formula & space group & theory & result \\
\hline
Nb₁₂InSn₃ & Pmmm & r²SCAN & 4d orbital population per Nb atom (occupied states) 4.3; centre of gravity of the occupied Nb 4d states with respect to the Fermi energy -1.74 eV; 5s orbital population per In atom (occupied states) 1.0; centre of gravity of the occupied In 5s states with respect to the Fermi energy -6.48 eV; 5p orbital population per In atom (occupied states) 2.3; centre of gravity of the occupied In 5p states with respect to the Fermi energy -2.47 eV \\
Ta₄FeB & P4/mcc & r²SCAN & 5d orbital population per Ta atom (occupied states) 4.0; centre of gravity of the occupied Ta 5d states with respect to the Fermi energy -2.31 eV; 3d orbital population per Fe atom (occupied states) 6.7; centre of gravity of the occupied Fe 3d states with respect to the Fermi energy -2.47 eV; 2p orbital population per B atom (occupied states) 2.6; centre of gravity of the occupied B 2p states with respect to the Fermi energy -3.38 eV \\
Er3GaS6 & Cmc21 & r²SCAN & 5d orbital population per Er atom (occupied states) 1.8; 4s orbital population per Ga atom (occupied states) 0.9; normalized first moment of the occupied Ga 4s projected density of states about the VBM -7.67 eV; 4p orbital population per Ga atom (occupied states) 1.7; 3p orbital population per S atom (occupied states) 4.7; normalized first moment of the occupied S 3p projected density of states about the VBM -2.11 eV \\
CaTiIrO₆ & P3̄1c & r²SCAN & 3d orbital population per Ti atom (occupied states) 1.9; normalized first moment of the occupied Ti 3d projected density of states about the VBM -3.66 eV; 5d orbital population per Ir atom (occupied states) 6.0; normalized first moment of the occupied Ir 5d projected density of states about the VBM -5.01 eV; 2p orbital population per O atom (occupied states) 4.9; normalized first moment of the occupied O 2p projected density of states about the VBM -2.95 eV \\